Calculated properties

We ran BEEF-vdW on monoclinic WReS2Te2 in Cm (at 4 GPa) and found that its volume is 20.8 Å³/atom.

We ran rev-vdW-DF2 on trigonal SnPt2S2Se4 in P3m1 (+1.2% uniaxial strain along [1-100]) and found that its volume is 21.6 Å³/atom.

When monoclinic ordered Ge1.25Si1.75C in Pm (at 10 GPa) is calculated with DFT-r2SCAN, the volume is 14.5 Å³/atom.

When Mg3Zn3Se4Te2 in P3m1 is calculated with DFT-HSE06, the volume is 26.8 Å³/atom.